Computed values

compound; space group; system; theory; result
tetragonal Sr₂ScAu₄Ga₃; P4̄m2; -; PBEsol; density of states within about 0.4 eV of the Fermi level 0.586 states/eV per atom
orthorhombic W₂ReO₉; Cmmm; Nb(W) center, 1 in 4; PET-OMAD-S (machine-learned potential); substitution energy -1.09 eV